Calculations on RuRh3Ga4 (P4/mmm) with HSE06 hybrid DFT yield a formation energy per atom of -0.9 eV/atom.

Calculations on AlInBAs3 (Cm) with RPA@r²SCAN yield a formation energy per atom of -0.2 eV/atom.

With OFR2, we obtain for tetragonal AgCd$_2$GaSe$_4$ (I-42m) a formation energy per atom of -0.6 eV/atom.

Calculations on tetragonal Na$_2$Cd$_2$F$_4$BrCl (I4mm) with PBEsol+D3(BJ) (remark: doubtful: it includes the strain energy of another functional's geometry) yield a formation energy per atom of -2.0 eV/atom.

Calculations on V2AgGa (P4/mmm) with DFT (PBEsol) yield a formation energy per atom of 0.0 eV/atom.

Calculations on Ba2Sr4ZrO8 (I4/mmm) with r²SCAN+D3(BJ) yield a formation energy per atom of -3.1 eV/atom.

Calculations on rhombohedral Pb$_4$ZnSe$_2$Te$_3$ (R3m) with r2SCAN meta-GGA yield a formation energy per atom of -0.5 eV/atom.

Calculations on Cd3PbSe4 (Pmmm) with HSE06 hybrid DFT yield a formation energy per atom of -0.6 eV/atom.

With r²SCAN+D3(BJ), we obtain for tetragonal BaHfN$_2$ (I-42d) a formation energy per atom of -1.6 eV/atom.

With DFT (PBEsol), we obtain for HfPdCu (P4/nmm) a formation energy per atom of -0.5 eV/atom.

With SOGGA, we obtain for monoclinic La$_2$HfZn$_3$In$_6$ (C2/m) a formation energy per atom of -0.3 eV/atom.

Calculations on trigonal WTiS$_3$Te (P3m1) with HSE06+D3(BJ) yield a formation energy per atom of -1.0 eV/atom.

Calculations on rhombohedral Sc$_2$Ru$_3$Ni (R-3m) with r2SCAN meta-GGA yield a formation energy per atom of -0.4 eV/atom.

With HSE06 hybrid DFT, we obtain for TaMoPd10 (C2/m) a formation energy per atom of -0.3 eV/atom.

With HSE06 hybrid DFT, we obtain for tetragonal MgScZr (P4/nmm) a formation energy per atom of 0.0 eV/atom.

Calculations on rhombohedral LiKO (R3m) with RPA@r²SCAN (remark: doubtful: it includes the strain energy of another functional's geometry) yield a formation energy per atom of -1.5 eV/atom.

With MS-PBEl, we obtain for cubic CuCoZnGa (F-43m) a formation energy per atom of -0.2 eV/atom.

With r2SCAN meta-GGA, we obtain for tetragonal Sc$_3$Pd$_2$Ag (P4/mmm) a formation energy per atom of -0.7 eV/atom.

Calculations on orthorhombic LaAg$_3$Au (Imm2) with HSE06 hybrid DFT yield a formation energy per atom of -0.3 eV/atom.

With r²SCAN+SOC, we obtain for Pt4I3Br5 (P1) (remark: doubtful: it includes the strain energy of another functional's geometry) a formation energy per atom of -0.4 eV/atom.

Calculations on tetragonal AuHg$_2$GaS$_4$ (I-42m) with MS1 yield a formation energy per atom of -0.2 eV/atom.

Calculations on rhombohedral barium bismuthate (R3) with DFT-LDA (remark: doubtful: it includes the strain energy of another functional's geometry) yield a formation energy per atom of -2.1 eV/atom.

With DFT (PBEsol), we obtain for rhombohedral LuIn$_3$C$_6$N$_{12}$ (R3) a formation energy per atom of -0.2 eV/atom.

Calculations on orthorhombic HfVGa (Imma) with r²SCAN+SOC yield a formation energy per atom of -0.4 eV/atom.